First-principles data

According to LAK on r2SCAN geometries, an In atom (bonded to 6 O; 2.69 Å from the defect) at interstitial H (charge +1; as a hydroxyl; nearest metals Ga at 2.6 Å, In at 2.7 Å, In at 2.7 Å, Ga at 3.0 Å and Zn at 3.4 Å) in InGaZnO₄ with an amorphous structure (remark: such values missed their lab check, which had only other elements; a learned potential made the glass; includes a lasting rearrangement of the glass) has a quadrupole coupling constant C_Q of ¹¹⁵In of -247 MHz.

According to r2SCAN+rVV10, a shorted capacitor of polar (Pca21) Hf0.5Zr0.5O2 (001) between Ta-ended TaN(111) electrodes (8 cation planes thick, ordered alloy, rock-salt TaN strained to fit the film, abrupt single-domain model, polarization counted from cubic fluorite, with 1/2 O added and 1/2 H added for each outermost cation at its top interface, polarized away from the top interface, at the interface that the polarization points toward) (remark: not checked against measurements; an electrode reconstructed) has an interfacial Hf–Ta contact density (Hf in the film, Ta in the electrode) of 15.1 per nm², a length of the shortest contact between hafnium in the film and tantalum in the electrode of 2.89 Å and an average Hf(film)–Ta(electrode) contact distance of 3.33 Å.

At the PBEsol with a finer k-mesh on r2SCAN+rVV10 geometries level, an MFM capacitor at V = 0 (film: Pca21 ZrO₂ (001), both electrodes: W (110)) (8 cation planes thick, bcc W strained to fit the film, abrupt single-domain model, polarization counted from cubic fluorite, with 1 O removed for each outermost cation at its top interface, at the bottom electrode) (remark: the same calculation in r2SCAN+rVV10 missed its lab check; includes any change in the interface's bonding) shows a Φn(P away from electrode) − Φn(P toward electrode) of -0.49 eV.

At the HSE level, a regular Si-N bond at the nitrogen-treated SiO₂/4H-SiC interface, polar faces (1.6 Å into the amorphous SiO2 from interface 1, the Si face, (0001), of 4H-SiC against nitrided SiO2, total charge 0, reaction: Si-N + H2 → Si-H + H-N) (remark: one path at one site in one model; may include a change elsewhere in the stack; not checked against measurements) shows a ΔEIS vs. neutral site + H₂(g) of 0.05 eV, a transition-state energy, ETS, with the bare neutral site and H₂ in the gas phase as the energy zero of 2.29 eV and a final-state energy relative to the isolated neutral site and gas-phase H₂ of 0.89 eV.

At the ωB97M-V/SMD//B3LYP-D4 level, the reaction of the OH⁻ anion with TaO(OH)₂–OTaO(OH)₂ (model compound for Ta₂O₅) that cleaves the Ta–O linkage in water (1 further explicit water, etchant at 1 mol/L, hydrolysis) (remark: this method missed its lab check; the change with temperature is unreliable; the metal has fewer neighbors than in many solids, so may react far more easily than its film; the metal may hold too few waters; with so few waters the barrier may be far off; ωB97M-V's barriers on metals are below measured ones; forms with a further bridge, which can be much lower, were left out) shows a Δ‡G at 80 °C (greatest increase from the reactants or any preceding local minimum) of 49.1 kJ mol⁻¹ and a common logarithm of the transition-state theory (TST) rate per bond per second in 1 molar etchant at 80 °C of 5.6.

According to GGA-PBEsol, polar orthorhombic (Pca21) HfO2 with S on 3.12% of the anion sites (stress-free, Hf32O62S2 cell, single domain, axis 1 the long one and 3 along the polarization as counted from fluorite) (remark: not checked against measurements) has an elastic tensor component C11 of 384 GPa, an elastic tensor component C22 of 367 GPa, an elastic tensor component C33 of 353 GPa, an elastic tensor component C23 of 128 GPa, an elastic tensor component C13 of 115 GPa and an elastic tensor component C12 of 160 GPa.

At the GGA-PBEsol level, O diffusion along the coincidence interface of Ir(111) with Si-terminated 3C-SiC(111) (matched at 4:3 surface cells, rotated by 30°, SiC strained by 1.9% and 1.9%) (remark: the same calculation in r2SCAN missed its lab check; an idealized interface) shows an activation energy for migration of interstitial O along [-101] of 1.69 eV and an activation energy for migration of interstitial O along [1-21] of 1.69 eV.

At the LAK on r2SCAN geometries level, heavily Ga-doped Si₃Ge (P-4m2) with 0.521% substitution on the Si sublattice (1.9×10²⁰ cm⁻³) (ordered alloy host, neutral periodic dopants, site surrounded by 2 Si and 2 Ge, undoped r2SCAN lattice kept, Wyckoff site symmetry mm2, no SOC) (remark: not checked against measurements; another form is close in energy, and other methods may prefer it) shows a hole Fermi energy Ev − EF of the undoped host at equal hole density in the rigid-band approximation of 0.120 eV and a Fermi-level density of states N(EF) for the same number of holes in rigid host bands of 2.6e+21 per eV per cm³.

At the r²SCAN level, a F interstitial (Fᵢ) in molybdenum mononitride (Pnma, No. 62) (most stable site, F next to 3 Mo and 4 N, host N displaced off the lattice sites, F taken from F₂ gas) (remark: not checked against measurements; the defect's cell may have distorted, which slightly raises its energy) shows a heat of solution without zero-point correction of 1.46 eV and a ZPE-corrected solution energy of 1.52 eV.

According to PW6B95-D3(BJ)//ωB97X-D3(BJ), the product complex of the gas-phase protolysis Zr(N(CH3)2)4 + HCl → Zr(N(CH3)2)3Cl + HN(CH3)2 (singlet) (remark: not checked against measurements) has a H − H(separated reactants) at 298 K of -182.3 kJ mol⁻¹.

At the PBEsol on rescaled r2SCAN geometries level, the Si-Cl pair (Si on Mo's site and Cl on Mo's site) in Mo (Im-3m) (108-site supercell, 3.01 Å apart, on lattice sites 3.15 Å apart, sharing 4 host neighbours) (remark: the same calculation in r2SCAN missed its lab check on indium's pairs in Cu and Ag; may not be converged with the k-mesh) shows a binding energy of the complex (positive if association is favoured) of -0.010 eV.

At the r2SCAN with HSE06 band edges level, Bi on Be's site in wurtzite BeO (P63mc) (remark: spin-orbit coupling matters here, and is left out; the host's gap may be too narrow) shows a charge-state transition level (+1/0) referenced to the VBM of 6.40 eV, a charge-state transition level (+1/0) under the CBM of 3.17 eV, a charge-state transition level (0/−1) referenced to the VBM of 7.00 eV, a charge-state transition level (0/−1) under the CBM of 2.56 eV, a charge-state transition level (−1/−2) referenced to the VBM of 7.77 eV and a charge-state transition level (−1/−2) under the CBM of 1.80 eV.